* InSr5 in R32, No. 155: DFT-PBEsol minimum optical phonon frequency ω_min at the Γ point (imaginary modes negative) 12.47 cm^-1
* Ag3Pd5 in Cmmm, No. 65: DFT-PBEsol minimum optical phonon frequency ω_min at the Γ point (imaginary modes negative) 92.78 cm^-1
* AlMnSn in Pnma, No. 62: DFT-HSE06 minimum optical phonon frequency ω_min at the Γ point (imaginary modes negative) 99.59 cm^-1
* L12 FePd3: SevenNet-l3i5 (machine-learned potential) minimum optical phonon frequency ω_min at the Γ point (imaginary modes negative) 116.8 cm^-1
* KRhSe2 in R3m, No. 160: DFT-HSE06 minimum optical phonon frequency ω_min at the Γ point (imaginary modes negative) 97.51 cm^-1
* Al2In2N3Sb in Pmm2, No. 25: DFT-r2SCAN minimum optical phonon frequency ω_min at the Γ point (imaginary modes negative) 43.69 cm^-1
* AgLaSi in I4_1md, No. 109, biaxially strained by -2.4% in the (001) plane: PET-MAD-S 1.6 (machine-learned potential) minimum optical phonon frequency ω_min at the Γ point (imaginary modes negative) 77.75 cm^-1
* CdF2Se2Sr2 in P-4m2, No. 115: DFT-PBEsol minimum optical phonon frequency ω_min at the Γ point (imaginary modes negative) 60.87 cm^-1, average ε∞ 4.983, n_avg (long-wavelength limit, mean over directions) 2.232
* S2Ti in P6_3mc, No. 186: optB88-vdW minimum optical phonon frequency ω_min at the Γ point (imaginary modes negative) 19.02 cm^-1
* AlB2-type ScB2 in P6/mmm, +1.5% uniaxial strain along [0001]: SevenNet-0 (machine-learned potential) minimum optical phonon frequency ω_min at the Γ point (imaginary modes negative) 300.0 cm^-1
* Ba3MoO6 in R-3, No. 148: DFT-r2SCAN minimum optical phonon frequency ω_min at the Γ point (imaginary modes negative) 60.68 cm^-1
* Ti6O in P-31m, +2% biaxial strain in the (11-20) plane: SevenNet-l3i5 (machine-learned potential) minimum optical phonon frequency ω_min at the Γ point (imaginary modes negative) 125.4 cm^-1
* Cl3NaV in P6_3/mmc, No. 194: DFT-PBEsol (remark: not the ground state; doubtful: it relaxed to a cell whose proportions differ from the given one's by over 8%) minimum optical phonon frequency ω_min at the Γ point (imaginary modes negative) -85.07 cm^-1
* MoTa2W2 in I4mm, No. 107, uniaxially strained by +3% along [100], zero transverse strain: DFT-PBEsol minimum optical phonon frequency ω_min at the Γ point (imaginary modes negative) 91.68 cm^-1
* Cu3InAl2 in P4/mmm: DFT-PBEsol minimum optical phonon frequency ω_min at the Γ point (imaginary modes negative) 69.56 cm^-1
* Au2In in I4/mcm, No. 140: DFT-PBEsol minimum optical phonon frequency ω_min at the Γ point (imaginary modes negative) 33.19 cm^-1, phonon-induced electrical resistivity parallel to the basal plane at 300 K 13.00 uOhm cm, c-axis resistivity due to electron-phonon scattering at 300 K 8.402 uOhm cm, total EPC strength λ 0.410, electron MFP at 300 K 12.08 nm
* AlCGaLaMn2 in P4mm, No. 99: SevenNet-0 (machine-learned potential) minimum optical phonon frequency ω_min at the Γ point (imaginary modes negative) 93.63 cm^-1
* CsRbSn2O3 in R-3m, -2.4% biaxial strain in the (10-10) plane: DFT-HSE06 minimum optical phonon frequency ω_min at the Γ point (imaginary modes negative) 49.33 cm^-1
* Mn2Se4Sn in Cmmm, No. 65: DFT-r2SCAN minimum optical phonon frequency ω_min at the Γ point (imaginary modes negative) 64.86 cm^-1
* Cr3Hf2Mn in R-3m, No. 166: HISS minimum optical phonon frequency ω_min at the Γ point (imaginary modes negative) 166.7 cm^-1
* LaRu2SiAs in I4mm: DFT-PBEsol minimum optical phonon frequency ω_min at the Γ point (imaginary modes negative) 118.6 cm^-1
* Ni3In in Pm-3m: DFT-r2SCAN minimum optical phonon frequency ω_min at the Γ point (imaginary modes negative) 138.0 cm^-1
* Al2CaO4 in P2_1/m, No. 11, biaxially strained by +1.6% in the (001) plane: rigid-ion Morse (force field) minimum optical phonon frequency ω_min at the Γ point (imaginary modes negative) 159.0 cm^-1
* CGe2Si5 in Pmm2, No. 25: GFN1-xTB (tight binding) minimum optical phonon frequency ω_min at the Γ point (imaginary modes negative) 59.91 cm^-1
* tetragonal BaPbO3 in I4/mcm, +2% biaxial strain in the (100) plane: DFT-PBEsol minimum optical phonon frequency ω_min at the Γ point (imaginary modes negative) -66.75 cm^-1
* Ga3InSb4 in P-43m, No. 215: SG4 minimum optical phonon frequency ω_min at the Γ point (imaginary modes negative) 38.70 cm^-1
* Mg2O3Zn in Cc, No. 9, biaxially strained by -2.4% in the (001) plane: DFT-PBEsol minimum optical phonon frequency ω_min at the Γ point (imaginary modes negative) 104.5 cm^-1, average ε∞ 3.527, n_avg (long-wavelength limit, mean over directions) 1.878
* BaCu2 in P6/mmm, No. 191, constrained to the BaAu2 lattice: MACE-MPA-0 (machine-learned potential) minimum optical phonon frequency ω_min at the Γ point (imaginary modes negative) 58.58 cm^-1
* CuLa3Se7Sn in P6_3, No. 173, under uniaxial strain of -4.5% in the [11-20] direction: DFT-PBEsol minimum optical phonon frequency ω_min at the Γ point (imaginary modes negative) 29.27 cm^-1
* AlFe in Imma, No. 74, 4 GPa: DFT-PBEsol minimum optical phonon frequency ω_min at the Γ point (imaginary modes negative) 130.2 cm^-1
* Cl5Cs2OSb in I4mm, No. 107: DFT-HSE06 minimum optical phonon frequency ω_min at the Γ point (imaginary modes negative) -31.90 cm^-1
* MgTe3Zn2 in Cmc2_1, No. 36: DFT-PBEsol minimum optical phonon frequency ω_min at the Γ point (imaginary modes negative) 38.10 cm^-1, average ε∞ 7.546, n_avg (long-wavelength limit, mean over directions) 2.747